Crystal; Symmetry; Case; Method; Surface formation energy [J m-2]
Ge3SSeTe; P3m1, #156; (11-20) face, d_slab = 5.9 Å; PET-OMAD-S (machine-learned potential); 0.48